Computed values

oxygen vacancy (V_O) in the vicinity of the GeO2/Ge(111) interface, 4.7 Å into the amorphous GeO2 from interface 1, at a site bonded to 2 Ge by HSE06 hybrid DFT (remark: one site in one model) -> total spin magnetisation in charge state 0 0.00 μ_B, closest Ge–Ge distance across the vacancy at charge 0 2.47 angstrom
interstitial H near the interface of HfO2/SiO2 on Si(110), 1.8 Å into the amorphous SiO2 from interface 1, the upper (110) face of Si against SiO2, bonded to 1 O at charge +1, bonded to 1 Hf + 1 Si at charge -1 by HSE06 hybrid DFT (remark: one site in one model) -> total spin magnetisation in charge state +1 0.00 μ_B, shortest interatomic distance from the H atom to a bonded neighbour, O, charge state +1 0.991 angstrom, net atomic charge on the H atom from IAO population analysis, charge state +1 0.40 e
Si on C's site near the interface of nitrided SiO2 on the polar faces of 4H-SiC, 3.1 Å into the 4H-SiC from interface 2, the C face, (000-1), of 4H-SiC against nitrided SiO2, at a site bonded to 4 Si by HSE06 hybrid DFT (remark: one site in one model) -> total spin magnetisation in charge state +3 1 μ_B, shortest interatomic distance from the Si atom to a bonded neighbour, C, charge state +3 1.814 angstrom, net atomic charge on the Si atom from IAO population analysis, charge state +3 0.74 e, highest Hirshfeld atomic spin density, on Si, q = +3 0.17 μ_B
In-on-Hf substitutional defect near the amorphous HfO2/amorphous InGa3Zn2O8 heterointerface, 0.6 Å into the amorphous HfO2 from interface 2, at a site bonded to 6 O by HSE06 hybrid DFT (remark: one site in one model) -> total spin magnetisation in charge state -1 0.00 μ_B, shortest interatomic distance from the In atom to a bonded neighbour, O, charge state -1 2.052 angstrom, net atomic charge on the In atom from IAO population analysis, charge state -1 1.15 e
an extra Mn atom in amorphous Si2N2O, charge 0, mean over cells' lowest sites by r2SCAN meta-GGA (remark: a learned potential made the glass; the guest binds to a flaw of the glass in some cells) -> total magnetic moment 4.3 μ_B
Fe substitutional at the Pt site of freestanding single-layer 1T-PtS2 by HSE06 hybrid DFT (remark: such sites, shapes and spins missed their lab check) -> total spin magnetisation (q = +1) 3 μ_B, nearest-neighbor Fe–S distance in charge state +1 2.35 angstrom, net atomic charge of Fe from Bader analysis, charge state +1 1.26 e, total spin magnetisation (q = 0) 2 μ_B, nearest-neighbor Fe–S distance in charge state 0 2.34 angstrom, net atomic charge of Fe from Bader analysis, charge state 0 1.13 e
O vacancy with added N near the interface of amorphous HfO2 on monolayer MoS2, 1.1 Å into the amorphous HfO2 from interface 1 by HSE06+D3(BJ) (remark: one site in one model) -> total spin magnetisation in charge state +1 0.00 μ_B, shortest interatomic distance from the N atom to a bonded neighbour, S, charge state +1 1.541 angstrom, net atomic charge on the N atom from IAO population analysis, charge state +1 -0.99 e
an O vacancy with 2 N in place of 2 O beside it near the interface of amorphous SiO2 on β-Ga2O3(-201), 1.0 Å into the β-Ga2O3 from interface 1 by HSE06 hybrid DFT (remark: one site in one model; the defect moves or rebonds away from this site) -> total spin magnetisation in charge state +1 1 μ_B, highest Hirshfeld atomic spin density, on N, q = +1 0.79 μ_B
O-site N with added H close to the a-Al2O3/a-In3GaZn2O8 interface, 2.4 Å into the amorphous In3GaZn2O8 from interface 1 by HSE06 hybrid DFT (remark: one site in one model) -> total spin magnetisation in charge state +2 0.00 μ_B
a regular O atom (as a self-trapping site) near the interface of amorphous Al2O3 on amorphous InGa3Zn2O8, 1.9 Å into the amorphous Al2O3 from interface 2, at a site bonded to 2 Al by HSE06 hybrid DFT (remark: one site in one model) -> total spin magnetisation in charge state +2 0.00 μ_B
In-on-Hf substitutional defect near the amorphous HfO2/amorphous In2O3 heterointerface, 0.4 Å into the amorphous HfO2 from interface 1, at a site bonded to 6 O by HSE06 hybrid DFT (remark: one site in one model) -> total spin magnetisation in charge state +1 0.00 μ_B, shortest interatomic distance from the In atom to a bonded neighbour, O, charge state +1 2.067 angstrom, net atomic charge on the In atom from IAO population analysis, charge state +1 1.25 e
near-interfacial H_i defect in the a-Al2O3/single-layer WSe2 heterostructure, 0.4 Å into the monolayer WSe2 from interface 2, bonded to 1 O at charge +1, bonded to 1 Al at charge -1 by HSE06+D3(BJ) (remark: one site in one model) -> total spin magnetisation in charge state -1 0.00 μ_B, shortest interatomic distance from the H atom to a bonded neighbour, Al, charge state -1 1.579 angstrom, net atomic charge on the H atom from IAO population analysis, charge state -1 -0.29 e
one C atom on free-standing graphene with a four-atom hole (one C and its three neighbours), where it lands by HSE06-D3(BJ) on r2SCAN+rVV10 geometries (remark: bonds of the sheet break open) -> total spin magnetic moment 1 μ_B
two-Si-coordinated N dangling bond with extra F near the interface of Si3N4 and the polar faces of Al0.25Ga0.75N, 4.6 Å into the amorphous Si3N4 from interface 2, the N face, (000-1), of Al0.25Ga0.75N against Si3N4 by HSE06 hybrid DFT (remark: one site in one model; the passivant doesn't stay bonded at the defect; the defect moves or rebonds away from this site) -> total spin magnetisation in charge state -2 0.00 μ_B, shortest interatomic distance from the F atom to a bonded neighbour, Si, charge state -2 1.840 angstrom, net atomic charge on the F atom from IAO population analysis, charge state -2 -0.55 e
Pt_Si + H near the HfO2/SiO2/Si0.75Ge0.25(001) interface, Si0.75Ge0.25 pseudomorphically strained to Si, 3.1 Å into the Si0.75Ge0.25 from interface 1, the upper (001) face of Si0.75Ge0.25 against SiO2 by HSE06 hybrid DFT (remark: one site in one model) -> total spin magnetisation in charge state -2 1 μ_B, highest Hirshfeld atomic spin density, on Pt, q = -2 0.24 μ_B
Al2O3/GaN(0001) with N_O near the interface, 0.8 Å into the amorphous Al2O3 from interface 1, the Ga face, (0001), of GaN against Al2O3, at a site bonded to 2 Al + 1 Ga by HSE06 hybrid DFT (remark: one site in one model) -> total spin magnetisation in charge state 0 1 μ_B, shortest interatomic distance from the N atom to a bonded neighbour, Ga, charge state 0 1.869 angstrom, net atomic charge on the N atom from IAO population analysis, charge state 0 -0.69 e, highest Hirshfeld atomic spin density, on N, q = 0 0.77 μ_B
one nitrogen atom on free-standing monolayer hexagonal BN with a B monovacancy whose 3 surrounding atoms are replaced by O, at its deepest site by r2SCAN+rVV10 (remark: bonds of the sheet break open; a lower state that displaces an atom of the sheet isn't counted) -> total spin magnetic moment 1 μ_B
Zn on Al's site near the interface of amorphous Al2O3 on amorphous InGaZn4O7, 0.1 Å into the amorphous Al2O3 from interface 2, at a site bonded to 4 O by HSE06 hybrid DFT (remark: one site in one model) -> total spin magnetisation in charge state 0 1 μ_B, shortest interatomic distance from the Zn atom to a bonded neighbour, O, charge state 0 1.862 angstrom, net atomic charge on the Zn atom from IAO population analysis, charge state 0 1.53 e, highest Hirshfeld atomic spin density, on O, q = 0 0.74 μ_B
trivalent silicon center (three Si-Si back bonds) plus added oxygen near the (001) Si/Si2N2O boundary, 1.0 Å into the Si from interface 2 by HSE06 hybrid DFT (remark: one site in one model; the passivant also bonds to other atoms) -> total spin magnetisation in charge state -1 0.00 μ_B, shortest interatomic distance from the O atom to a bonded neighbour, Si, charge state -1 1.599 angstrom, net atomic charge on the O atom from IAO population analysis, charge state -1 -0.90 e
O vacancy with added F near the interface of SiO2 on relaxed Si0.5Ge0.5(001), 0.0 Å into the amorphous SiO2 from interface 1 by HSE06 hybrid DFT (remark: one site in one model; its depth differs with its charge) -> total spin magnetisation in charge state 0 1 μ_B, shortest interatomic distance from the F atom to a bonded neighbour, Si, charge state 0 1.591 angstrom, net atomic charge on the F atom from IAO population analysis, charge state 0 -0.54 e, highest Hirshfeld atomic spin density, on Si, q = 0 0.53 μ_B
V_N+H defect near the interface of a pseudomorphic Al0.25Ga0.75N film on GaN(0001), 1.0 Å into the Al0.25Ga0.75N from interface 1, the Ga face, (0001), of GaN against Al0.25Ga0.75N by HSE06 hybrid DFT (remark: one site in one model; the passivant doesn't stay bonded at the defect; its depth differs with its charge) -> total spin magnetisation in charge state +4 0.00 μ_B, shortest interatomic distance from the H atom to a bonded neighbour, N, charge state +4 1.020 angstrom, net atomic charge on the H atom from IAO population analysis, charge state +4 0.27 e
silicon on the gallium site near the interface of Si3N4 on polar-face GaN, 4.0 Å into the GaN from interface 2, the N face, (000-1), of GaN against Si3N4, at a site bonded to 4 N by HSE06 hybrid DFT (remark: one site in one model) -> total spin magnetisation in charge state +1 0.00 μ_B, shortest interatomic distance from the Si atom to a bonded neighbour, N, charge state +1 1.783 angstrom, net atomic charge on the Si atom from IAO population analysis, charge state +1 1.44 e
N-on-O substitutional defect near the amorphous HfO2/amorphous In3GaZn2O8 heterointerface, 0.5 Å into the amorphous In3GaZn2O8 from interface 1, at a site bonded to 1 Ga + 1 Hf + 1 Zn by HSE06 hybrid DFT (remark: one site in one model) -> total spin magnetisation in charge state -1 0.00 μ_B, shortest interatomic distance from the N atom to a bonded neighbour, Ga, charge state -1 1.833 angstrom, net atomic charge on the N atom from IAO population analysis, charge state -1 -1.12 e
H_i close to the Si(111)–Si3N4 boundary, 5.8 Å into the Si from interface 1, bonded to 2 Si at charge +1, bonded to 1 Si at charge -1 by HSE06 hybrid DFT (remark: one site in one model) -> total spin magnetisation in charge state +1 0.00 μ_B, shortest interatomic distance from the H atom to a bonded neighbour, Si, charge state +1 1.614 angstrom, net atomic charge on the H atom from IAO population analysis, charge state +1 -0.12 e
a regular Si-Si bond with added H and F near the interface of SiO2 on Si0.75Ge0.25(001) strained to Si, 1.6 Å into the Si0.75Ge0.25 from interface 1 by HSE06 hybrid DFT (remark: one site in one model; the passivant doesn't stay bonded at the defect; the defect moves or rebonds away from this site) -> total spin magnetisation in charge state +2 0.00 μ_B
O-site C with added H close to the a-SiO2/a-InGaZnO4 interface, 6.4 Å into the amorphous InGaZnO4 from interface 2 by HSE06 hybrid DFT (remark: one site in one model; its depth differs with its charge) -> total spin magnetisation in charge state +7 0.00 μ_B
near-interfacial V_O in an amorphous HfO2/Al2O3 bilayer, both layers amorphous, 3.0 Å into the amorphous Al2O3 from interface 1, at a site bonded to 3 Al by HSE06 hybrid DFT (remark: one site in one model) -> total spin magnetisation in charge state 0 0.00 μ_B, closest Al–Al distance across the vacancy at charge 0 2.90 angstrom
an O vacancy near the interface of amorphous La2O3 on amorphous HfO2, 2.3 Å into the amorphous HfO2 from interface 1, at a site bonded to 3 Hf by HSE06 hybrid DFT (remark: one site in one model) -> total spin magnetisation in charge state +1 1 μ_B, closest Hf–Hf distance across the vacancy at charge +1 3.40 angstrom, highest Hirshfeld atomic spin density, on Hf, q = +1 0.32 μ_B
O vacancy near the o-Hf0.5Zr0.5O2(100)/a-Al2O3 interface, 4.6 Å into the orthorhombic Hf0.5Zr0.5O2 from interface 2, at a site bonded to 1 Hf + 2 Zr by HSE06 hybrid DFT (remark: one site in one model) -> total spin magnetisation in charge state +1 1 μ_B, shortest distance between neighbouring atoms across the vacancy, Hf-Zr, charge state +1 3.64 angstrom, highest Hirshfeld atomic spin density, on Zr, q = +1 0.30 μ_B
single F atom on free-standing monolayer 1H-MoS2 with two S vacancies, one per face, as close together as possible, where it lands by RPBE-D3(0) on r2SCAN+rVV10 geometries -> total spin magnetic moment 1 μ_B
gallium dangling bond back-bonded to three N atoms with an Cl atom added, near the interface of SiO2 on the polar faces of GaN, 0.6 Å into the GaN from interface 1, the Ga face, (0001), of GaN against SiO2 by HSE06 hybrid DFT (remark: one site in one model; the passivant also bonds to other atoms) -> total spin magnetisation in charge state +1 1 μ_B, shortest interatomic distance from the Cl atom to a bonded neighbour, Ga, charge state +1 2.225 angstrom, net atomic charge on the Cl atom from IAO population analysis, charge state +1 -0.09 e, highest Hirshfeld atomic spin density, on N, q = +1 0.69 μ_B
F-decorated O vacancy near the SiO2/Si(001) interface in model 2, 0.8 Å into the Si from interface 1 by HSE06 hybrid DFT (remark: one site in one model) -> total spin magnetisation in charge state -1 0.00 μ_B, shortest interatomic distance from the F atom to a bonded neighbour, Si, charge state -1 1.639 angstrom, net atomic charge on the F atom from IAO population analysis, charge state -1 -0.57 e